DFT results

CH₂CCH₂ on IrSi(011) (axes b < a < c), Si termination, precovered with 15.3 Si per nm², in-plane cell area 1.57 nm²
functional: rev-vdW-DF2
remark: the surface itself rearranges; the layer is metastable
minimum adsorbate–surface C–Si distance: 1.92 Å
longest C–H bond in the adsorbed species: 1.11 Å
d_max(C-C) within the adsorbate: 1.56 Å